DFT results

adsorbed silver cluster of 2 atoms on the clean Ti-terminated TiN(111) surface, lowest-energy structure lying parallel to the surface by PBEsol (remark: the program warned about an electronic state; the slab's magnetism may be an artefact) => shortest intracluster Ag–Ag distance 3.00 Å, minimum distance to surface Ti atoms 2.64 Å, cluster net charge from Bader analysis -1.20 e, net spin magnetisation of the cluster by Hirshfeld partitioning 0.2 μB, E_adh, frozen free-cluster reference (positive = bound) 5.17 eV
W incorporated at one Si lattice site lying 4.2 Å under the mixed Ru/Si termination of CsCl-type RuSi(110) by RPBE on rescaled rev-vdW-DF2 geometries (remark: the same calculation in rev-vdW-DF2 missed its lab check on pure metals) => reaction energy ΔE for host + W(s) → W-substituted host + Si(s) 2.08 eV
gas-phase reaction Hf(MeCp)Cl3 → Hf(MeCp)Cl2 + Cl by a collision-limit estimate on PBE0-D3(BJ) (remark: not checked against measurements) => common logarithm of an upper bound on the high-pressure-limit rate constant in s⁻¹ at 200 °C -36.2, common logarithm of an upper bound on the high-pressure-limit rate constant in s⁻¹ at 300 °C -26.9, common logarithm of an upper bound on the high-pressure-limit rate constant in s⁻¹ at 400 °C -20.4
AlCl₂I* dissociation to AlClI* + Cl* on the Al₃Sc(111) surface exposing both Al and Sc by RPBE//rev-vdW-DF2 => reaction barrier measured from the adsorbed reactant 0.36 eV, transition-state level on the energy profile, with the gas-phase reactant as zero -0.83 eV
single Sn-for-Ti substitution 4.0 Å under the terminating Al plane of Al₃Ti(110), off-site relaxation of Sn by rev-vdW-DF2 (remark: this method missed its lab check on pure metals) => impurity formation energy E_form for Sn in place of Ti, relative to the elemental solids α-Sn and Ti 2.23 eV
substrate-free ZrO₂ film with a thickness of 8 cation layers, cut parallel to the (101) plane of the polar Pca21 crystal, bulk polarization along c, both surfaces with 1 HCl adsorbed apiece per 37 Å² cell, surface polarity assigned as cleaved by one-shot HSE06 on r²SCAN+rVV10 orbitals and geometries (remark: not checked against measurements; the film left that phase as it relaxed, and what it became depends on the search) => surface excess energy per unit area relative to the parent crystal and gaseous HCl at 0 K, averaged over both sides 0.578 J m⁻², energy above the monoclinic bulk (space group P21/c), with HCl referenced to the free molecule at 0 K 229.7 meV per cation, [E(slab + n HCl) − E(bare slab) − n E(HCl)]/n -2.781 eV
amorphous phase of Si₂N₂O, reaction Si-N + NH3 → Si-NH2 + H-N of one molecule with one Si-N bond, cleavage of one typical 1.69 Å bond between the attacked Si (bonded to 1 O, 3 N) and N (bonded to 3 Si, at 90° and 156° to the cleaved bond) by r²SCAN on r²SCAN+rVV10 geometries (remark: not checked against measurements; a learned potential made the glass) => energy of the pre-reaction complex relative to the gas-phase molecule and the bare glass 1.26 eV
the reaction Mo(C6H6)(CO)3* → Mo(C6H6)(CO)2* + CO* on Mo(110) precovered with 11.4 O per nm², 1.75 nm² cell by RPBE//rev-vdW-DF2 (remark: the layer rearranges into a higher form than its reference, and a lower one may exist; the layer has a lower arrangement that the search missed; the reactant is unbound in this method, so this means little) => reaction barrier measured from the adsorbed reactant 0.42 eV
α-quartz SiO₂, Pt atom occupying a Si lattice site by DD-RSH-CAM (remark: spin-orbit coupling matters here, and is left out; less sure for a partly filled d or f shell; the host's gap may be too wide) => (+1/0) CTL above the VBM 2.81 eV, (+1/0) CTL below the CBM 8.11 eV, (0/−1) CTL above the VBM 5.18 eV, (0/−1) CTL below the CBM 5.74 eV, (−1/−2) CTL above the VBM 7.43 eV, (−1/−2) CTL below the CBM 3.49 eV
a-InGaZnO₄ at a low density of 5.24 g/cm³, O atom (bonded to 2 In and 1 Zn; 2.82 Å from the defect) at interstitial H (charge +1; as a hydroxyl; nearest metals Ga at 2.5 Å, Zn at 2.7 Å, In at 2.9 Å, Ga at 3.0 Å and In at 3.0 Å) by HSE06 on r²SCAN geometries (remark: such values missed their lab check; a learned potential made the glass) => C_Q (e²qQ/h) of ¹⁷O 5.19 MHz
amorphous WO₃ with 4.1 OH/nm² (model of the native oxide on W), reaction O-H* + Ru(tmm)(CO)3 → O-Ru(CO)3(tmm·H)* (Ru(tmm)(CO)3 = tricarbonyl(trimethylenemethane)ruthenium) at a full inhibitor layer of acetic acid (bound by AcOH + OH* → C2H3O2* + H2O; 3.4 per nm²), less one molecule per cell,, slab cell with a surface area of 1.46 nm² by rev-vdW-DF2//r²SCAN+rVV10 (remark: not checked against measurements; from a constrained structure, not a true saddle; one patch of a glass that a learned potential made) => transition-state energy relative to the separated reactants 0.38 eV, E_a from the adsorbed state 1.03 eV, change in transition-state energy on inhibition, inhibited minus uninhibited, most favourable site on each surface 0.03 eV
cluster of 4 tantalum atoms on an octahedrally coordinated (1T) HfS₂ monolayer, most stable configuration found, no reaction with the surface by HSE06+D3(BJ)//r²SCAN+rVV10 (remark: the same calculation in r2SCAN+rVV10 missed its lab check; rests on an intact structure that is metastable against reacting with the surface; the program warned about an electronic state) => energy gain per atom on clustering of isolated adatoms (positive if clustering is favourable) 0.34 eV, cohesive energy per atom of the adsorbed cluster, including its bonding to the surface, vs. free atoms (positive = bound) 5.55 eV, fragmentation energy into adsorbed clusters of 2 and 2 atoms 3.41 eV
gas-phase reaction Hf(CH3CH2NCH3)4 + SiH3OH → Hf(CH3CH2NCH3)3(OSiH3) + CH3CH2NHCH3, second reactant: a molecular model of a lone silanol, in its smallest model; surface modeled: silica by ωB97M-V//ωB97X-D3(BJ) (remark: not checked against measurements) => Δ_rH(298 K) -103.1 kJ/mol, reaction Gibbs energy Δ_rG at 100 °C and 1 bar -106.5 kJ/mol, reaction Gibbs energy Δ_rG at 200 °C and 1 bar -107.1 kJ/mol, reaction Gibbs energy Δ_rG at 300 °C and 1 bar -107.4 kJ/mol, reaction Gibbs energy Δ_rG at 400 °C and 1 bar -107.6 kJ/mol
amorphous indium zinc oxide with an atomic In:Zn ratio of 1:2, O atom (bonded to 2 In and 2 Zn; 3.01 Å from the defect) at an O vacancy (charge +2; the missing O was bonded to 3 In and 2 Zn; nearest metals Zn at 2.2 Å, In at 2.4 Å, In at 2.4 Å, Zn at 2.4 Å and In at 2.6 Å) by r²SCAN (remark: such values missed their lab check; a learned potential made the glass) => C_Q (e²qQ/h) of ¹⁷O 1.60 MHz, asymmetry parameter η of the electric field gradient tensor 0.66
the gas-phase dissociation AsOCl2 → AsOCl + Cl by CCSD(T)//ωB97X-D3(BJ) (remark: not checked against measurements) => BDE(0 K) 1.14 eV
gaseous InCl3(OH2)⁻, doublet, in loosely held pieces, anion of: aquatrichloroindium by ωB97X-D3(BJ) => vibrational zero-point energy 0.737 eV, lowest harmonic vibrational wavenumber 24 cm-1, harmonic wavenumber of the highest-frequency mode 3832 cm-1
free pair of neutral strontium and antimony atoms, lowest electronic state identified by scalar-relativistic r²SCAN => energy of the second-lowest electron configuration found relative to the lowest at r = 0.3 Å 0.04 eV, energy of the second-lowest electron configuration found relative to the lowest at r = 0.35 Å 0.21 eV, energy of the second-lowest electron configuration found relative to the lowest at r = 0.4 Å 0.53 eV, energy of the second-lowest electron configuration found relative to the lowest at r = 0.45 Å 0.34 eV, energy of the second-lowest electron configuration found relative to the lowest at r = 0.5 Å 0.58 eV, energy of the second-lowest electron configuration found relative to the lowest at r = 0.6 Å 0.47 eV
amorphous In-Ga-Zn-O (In:Ga:Zn = 3:1:1), O atom (neighbours Zn at 1.95 Å (which has 4 O), Zn at 1.96 Å (4 O), Zn at 2.05 Å (4 O), In at 2.23 Å (6 O); 2.9 Å from the defect) at an O vacancy (charge +2; the missing O was bonded to 2 In and 2 Zn; nearest metals In at 2.0 Å, Zn at 2.3 Å, Zn at 2.3 Å, In at 3.0 Å and Zn at 3.4 Å) by r²SCAN ΔSCF (remark: not checked against measurements; a learned potential made the glass; includes a lasting rearrangement of the glass; without the cell's charged background, about 0.2 eV higher per unit of positive charge) => O 1s XPS binding energy shift vs. the mean over O atoms in the defect-free film 0.53 eV
gaseous TaHF3⁻, singlet, anion of: trifluorohydridotantalum by ωB97X-D3(BJ) => Ta partial atomic charge (Hirshfeld) 0.15 e, H partial atomic charge (Hirshfeld) -0.23 e, lowest Hirshfeld partial charge on any F atom -0.32 e, maximum Hirshfeld atomic charge q_max(F) -0.30 e
reaction [Ni(H₂O)₆]²⁺ + C₃H₄N₂ ⇌ [Ni(C₃H₄N₂)(H₂O)₅]²⁺ + H₂O in aqueous solution, ligand, in any protonation state: pyrazole by ωB97M-V/SMD//B3LYP-D4 with 12 explicit outer waters (remark: this method missed its lab check; the method's mean absolute error on like measurements is 1.8 log units) => log10 of the stability constant at 25 °C 5.8, standard reaction free energy ΔG° at 25 °C -32.9 kJ/mol
monoclinic HfO₂ (P2₁/c), H interstitial paired with the H interstitial, μ_tot(q = -1) = 1 μB, μ_tot(q = -2) = 0 μB, q = -1 in a metastable atomic configuration by DD-r²SCAN (remark: one charge is never the lowest (negative U); it has rearranged away from the named sites; the pair isn't bound at some charges) => (−1/−2) CTL above the VBM 3.32 eV, (−1/−2) CTL below the CBM 3.26 eV
an extra Mo atom in amorphous AlN, mean over cells' lowest sites by r²SCAN+rVV10 on r²SCAN geometries (remark: not checked against measurements; a learned potential made the glass) => (+4/+3) CTL above the VBM 0.15 eV, (+3/+2) CTL above the VBM 0.69 eV, (+2/+1) CTL above the VBM 0.98 eV, (+1/0) CTL above the VBM 1.59 eV
Pca2₁ Hf₀.₅Zr₀.₅O₂ with 12.5% Sm on cation sites, compensated by vacancies on 3.12% of O sites, stress-free, Hf₁₄Zr₁₄Sm₄O₆₂ SQS supercell, one configuration by HSE06 (remark: the polar phase is strongly distorted) => mean static dielectric constant at fixed strain 27.0, static dielectric tensor component ε_11 at fixed strain, with 1 along the long axis a 21.6, ε_22^S (static) 27.9, static relative permittivity ε_r along the polar c-axis at constant strain 31.6
Si_Ga-H complex near the a-HfO₂/a-InGa₃Zn₂O₈ interface, d_int = 3.0 Å (in a-InGa₃Zn₂O₈, from interface #1) by HSE06 (remark: one site in one model; shallow levels aren't counted) => stable charge state q for any E_F in the a-InGa₃Zn₂O₈ gap 2 e